First-principles data

Task: estimate the r2SCAN+rVV10//rev-vdW-DF2 result for CHCCHCH(O)CCHC(a) → CHCCH(O)CHCCH(a) + C(a) on the rhodium (100) surface (remark: the same calculation in rev-vdW-DF2 missed its lab check).
Answer: activation barrier relative to the adsorbed reactant 0.89 eV

Task: estimate the r2SCAN+rVV10//rev-vdW-DF2 result for the bond scission HCOOH(a) → CHOH(a) + O(a) on Mo(321) with an ethylbenzene adlayer of 1.2 molecules/nm² (1.67 nm² cell, PhEt: ethylbenzene) (remark: the same calculation in rev-vdW-DF2 missed its lab check on clean surfaces' barriers).
Answer: activation barrier relative to the adsorbed reactant 0.53 eV and ETS − E(separately adsorbed products) 1.71 eV

Q: What does rev-vdW-DF2 give for scission of surface-bound Ni(CH₃)Cl into surface-bound NiCl and CH₃ on Ni(111) (remark: this method missed its lab check)?
A: The activation barrier relative to the adsorbed reactant is 0.44 eV.

Q: What does optB88-vdW//rev-vdW-DF2 give for the surface step Al(CH₃)₂Cl(ads) → Al(CH₃)Cl(ads) + CH₃(ads) on Al/Ni-terminated NiAl(110) with a preadsorbed CO coverage of 8.5 nm⁻² (cell cross-section 0.94 nm^2) (remark: the same calculation in rev-vdW-DF2 missed its lab check on clean surfaces' barriers; the barrier may be too high, as the path starts above the reactants' lowest state)?
A: The activation barrier relative to the adsorbed reactant is 0.72 eV.

Q: What does rev-vdW-DF2 give for the reaction Ir(C2H4)2(acac)* → Ir(C2H4)(acac)* + C2H4* on Ir(111) precovered with 7.4 Si per nm² (1.61 nm² cell, acac: acetylacetonate) (remark: this method missed its lab check on clean surfaces' barriers; the surface itself rearranges)?
A: The activation barrier relative to the adsorbed reactant is 1.05 eV and the TS energy vs. gas-phase reactant is -2.09 eV.

Task: estimate the RPBE//rev-vdW-DF2 result for SiF₂N(CH₃)₂(a) → N(CH₃)₂(a) + SiF₂(a) at the Si-terminated Mo₅Si₃(110) surface.
Answer: activation barrier relative to the adsorbed reactant 0.52 eV

Task: estimate the rev-vdW-DF2 result for the reaction Ru(tmm)(CO)3* → Ru(tmm)(CO)2* + CO* on Ru(10-15) precovered with 8.9 CO per nm² (1.69 nm² cell, tmm: trimethylenemethane) (remark: this method missed its lab check on clean surfaces' barriers; an adsorbed state may be short-lived).
Answer: activation barrier relative to the adsorbed reactant 0.13 eV

Task: estimate the RPBE//rev-vdW-DF2 result for the reaction Si₃H₈* → SiH₃SiH₂* + SiH₃* on Si-terminated NiSi₂(111) precovered with 1.7 PF₃ per nm² (cell cross-section 1.15 nm^2) (remark: only an estimate, as no saddle converged; the reactant is unbound in this method, so this means little).
Answer: activation barrier relative to the adsorbed reactant 1.05 eV

Task: estimate the RPBE//rev-vdW-DF2 result for the reaction CH3OH* → CH2OH* + H* on Hf/N-terminated HfN(100).
Answer: activation barrier relative to the adsorbed reactant 1.62 eV and TS energy vs. gas-phase reactant 1.31 eV

Q: What does optB88-vdW//rev-vdW-DF2 give for the reaction AlH(CH3)2* → Al(CH3)2* + H* on Al/Rh-terminated RhAl(110) precovered with 5.9 Cl per nm² (1.01 nm² cell) (remark: the same calculation in rev-vdW-DF2 missed its lab check on clean surfaces' barriers; a bond is so stretched that an adsorbate may be little more than its pieces; the layer rearranges into a higher form than its reference, and a lower one may exist; it may split as it lands)?
A: The activation barrier relative to the adsorbed reactant is 0.06 eV.

Q: What does optB88-vdW//rev-vdW-DF2 give for the reaction CH2NCCH* → CHCN* + CH2* on Al/Cu-terminated θ-CuAl2(101) (remark: the same calculation in rev-vdW-DF2 missed its lab check)?
A: The activation barrier relative to the adsorbed reactant is 1.08 eV and the TS energy vs. gas-phase reactant is -1.55 eV.

Task: estimate the rev-vdW-DF2 result for the reaction AlCl3* → AlCl2* + Cl* on Al/Sc-terminated Al3Sc(111) precovered with 2.5 acac per nm² (2.03 nm² cell, acac: acetylacetonate) (remark: this method missed its lab check on clean surfaces' barriers; the layer rearranges into a higher form than its reference, and a lower one may exist; the barrier may be too high, as the path starts above the reactants' lowest state).
Answer: activation barrier relative to the adsorbed reactant 0.59 eV

Task: estimate the rev-vdW-DF2 result for the reaction Ti(N(CH3)2)2(NH3)(Cp)* → Ti(HN(CH3)2)(N(CH3)2)(NH2)(Cp)* on N/Ti-terminated TiN(100) (remark: this method missed its lab check; only an estimate, as no saddle converged; further bonds break past the saddle).
Answer: activation barrier relative to the adsorbed reactant 1.20 eV

Q: What does RPBE//rev-vdW-DF2 give for the surface reaction SiClF_ads → SiF_ads + Cl_ads on tetragonal MoSi₂(110) terminated by both Mo and Si atoms?
A: The activation barrier relative to the adsorbed reactant is 0.19 eV.

Task: estimate the RPBE//rev-vdW-DF2 result for the reaction Zr(CH3)Cp2* → ZrCp2* + CH3* on Si-terminated ZrSi2(021) (axes c < a < b).
Answer: activation barrier relative to the adsorbed reactant 0.43 eV

Task: estimate the rev-vdW-DF2 result for CH₃CCHCCH₂_ad → CH₃CCHCCH_ad + H_ad on the (010) facet of ScSi terminated by both Sc and Si (axis lengths c < a < b) (remark: this method missed its lab check).
Answer: activation barrier relative to the adsorbed reactant 0.94 eV

Q: What does r2SCAN+rVV10//rev-vdW-DF2 give for the reaction Ni(EtCp)* → Ni(cyclo[C(CHCH3)CHCHCHCH])* + H* on Al-terminated Ni2Al3(10-11) (remark: the same calculation in rev-vdW-DF2 missed its lab check)?
A: The activation barrier relative to the adsorbed reactant is 1.26 eV.

Task: estimate the optB88-vdW//rev-vdW-DF2 result for the loss of one H atom from adsorbed CH₃NH₂ to the Si/Ti-terminated Ti₅Si₃(0001) surface, leaving CH₂NH₂* and H* (remark: the same calculation in rev-vdW-DF2 missed its lab check; the program warned about an electronic state).
Answer: activation barrier relative to the adsorbed reactant 0.62 eV and TS energy vs. gas-phase reactant -0.82 eV

Q: What does optB88-vdW//rev-vdW-DF2 give for the dissociation of Ru(CH₃C(CH₂)CH₃)Cl(CO)₃* into RuCl(CO)₃* and CH₃C(CH₂)CH₃* on Al/Ru-terminated RuAl(110) (remark: the same calculation in rev-vdW-DF2 missed its lab check; a ligand is bound by another atom than usual; the barrier may be far too high, as the path may not begin at the reactant's lowest pose)?
A: The activation barrier relative to the adsorbed reactant is 1.21 eV.

Task: estimate the RPBE//rev-vdW-DF2 result for the elementary step C₂H₄* → CH₂CH* + H* on the Al/Cu-terminated η2-CuAl(001) surface, with cell axes ordered b < c < a.
Answer: activation barrier relative to the adsorbed reactant 1.41 eV and TS energy vs. gas-phase reactant 0.60 eV

Q: What does r2SCAN+rVV10//rev-vdW-DF2 give for Al(CH₃)I* → AlI* + CH₃* on D0₂₃ ZrAl₃(110) (Al-terminated) (remark: the same calculation in rev-vdW-DF2 missed its lab check)?
A: The activation barrier relative to the adsorbed reactant is 0.39 eV.

Q: What does optB88-vdW//rev-vdW-DF2 give for the reaction Ta((CH3)3CN)(N(CH3)2)2(NH2)* → Ta((CH3)3CN)(N(CH3)2)2* + NH2* on N-terminated ε-TaN(10-11) (remark: the same calculation in rev-vdW-DF2 missed its lab check; the barrier may be far too high, as the path may not begin at the reactant's lowest pose)?
A: The activation barrier relative to the adsorbed reactant is 0.95 eV.

Q: What does r2SCAN+rVV10//rev-vdW-DF2 give for the reaction HF* → F* + H* on Si-terminated C54-TiSi2(111) precovered with 15.4 F per nm² (1.36 nm² cell) (remark: the same calculation in rev-vdW-DF2 missed its lab check on clean surfaces' barriers; the surface itself rearranges; the layer rearranges into a lower form than its reference; the layer has a lower arrangement that the search missed; counts from the reactant's rearranged layer; may include a further rebuilding of the surface)?
A: The activation barrier relative to the adsorbed reactant is 0.52 eV.

Q: What does rev-vdW-DF2 give for the reaction SiH3CH3* → SiH2CH3* + H* on Si-terminated MnP-type RhSi(011) (axes b < a < c) precovered with 4.4 CH2CHCH2 per nm² (cell cross-section 1.58 nm^2) (remark: this method missed its lab check on clean surfaces' barriers; the barrier may be too high, as the path starts above the reactants' lowest state; the saddle is mainly another motion than the bond's breaking)?
A: The activation barrier relative to the adsorbed reactant is 0.72 eV, the ETS − E(separately adsorbed products) is 1.18 eV and the TS energy vs. gas-phase reactant is 0.42 eV.

Q: What does rev-vdW-DF2 give for the reaction Ti(N(CH3)2)2Cl2* → Ti(N(CH3)2)2Cl* + Cl* on Al-terminated Al3Ti(110) precovered with 8.6 Cl per nm² (1.4 nm² cell) (remark: this method missed its lab check on clean surfaces' barriers; the surface itself rearranges; the layer rearranges into a higher form than its reference, and a lower one may exist; may include a further rebuilding of the surface; the layer is metastable; only an estimate, as no saddle converged)?
A: The activation barrier relative to the adsorbed reactant is 1.68 eV and the TS energy vs. gas-phase reactant is 1.04 eV.

Q: What does optB88-vdW//rev-vdW-DF2 give for the dissociation of adsorbed WBr5 into adsorbed WBr4 and Br on H-covered, Si-terminated tetragonal WSi2(112) (7.2 H nm⁻²) (surface cell area 1.24 nm²) (remark: the same calculation in rev-vdW-DF2 missed its lab check on clean surfaces' barriers; the layer rearranges into a higher form than its reference, and a lower one may exist)?
A: The activation barrier relative to the adsorbed reactant is 0.05 eV and the transition-state energy relative to that on the clean surface, both referenced to the gas phase is 1.54 eV.

Q: What does RPBE//rev-vdW-DF2 give for the surface step SiH₃N(CH₃)₂(ads) → N(CH₃)₂(ads) + SiH₃(ads) on Ni/Si-terminated NiSi(111) with a preadsorbed PF₃ coverage of 2.6 nm⁻² (cell cross-section 1.16 nm^2) (remark: the layer rearranges into a higher form than its reference, and a lower one may exist; an adsorbed state may be short-lived; the saddle has no imaginary mode on a rigid slab; the reactant is unbound in this method, so this means little)?
A: The activation barrier relative to the adsorbed reactant is 0.09 eV.

Q: What does RPBE//rev-vdW-DF2 give for the reaction SiH3Cl* → SiH3* + Cl* on Si-terminated NbSi2(10-12) precovered with 13.7 Si per nm² (1.53 nm² cell) (remark: the layer has a lower arrangement that the search missed; the reactant is unbound in this method, so this means little)?
A: The activation barrier relative to the adsorbed reactant is 0.66 eV.

Q: What does r2SCAN+rVV10//rev-vdW-DF2 give for the reaction Co(iPr-dad)2* → Co(CH3CH(CH3)NCHCNCH(CH3)CH3)(iPr-dad)* + H* on Co/Si-terminated CoSi(100) precovered with 5.1 Cl per nm² (1.56 nm² cell, iPr-dad: 1,4-diisopropyl-1,4-diazabutadiene) (remark: the same calculation in rev-vdW-DF2 missed its lab check on clean surfaces' barriers; the energy of spin polarization is rev-vdW-DF2's; the barrier may be far too high, as the path may not begin at the reactant's lowest pose; the slab's lower magnetic state isn't used)?
A: The activation barrier relative to the adsorbed reactant is 0.72 eV.

Task: estimate the rev-vdW-DF2 result for bond scission in CHCHCCHCH* yielding CHCHCCHC* + H* on Si-terminated HfSi(210) (axes chosen so that b < c < a) (remark: this method missed its lab check).
Answer: activation barrier relative to the adsorbed reactant 0.97 eV

Q: What does rev-vdW-DF2 give for the reaction Mo(PF3)* → Mo* + PF3* on Mo/N-terminated β-Mo2N(001) (remark: this method missed its lab check; further bonds break past the saddle; the top lies below the separated reactants or products)?
A: The activation barrier relative to the adsorbed reactant is 0.17 eV.

Task: estimate the rev-vdW-DF2 result for the loss of one F atom from adsorbed SiF₃CH₃ to the Co/Si-terminated CoSi₂(110) surface, leaving SiF₂CH₃* and F* (remark: this method missed its lab check).
Answer: activation barrier relative to the adsorbed reactant 1.03 eV and TS energy vs. gas-phase reactant 0.74 eV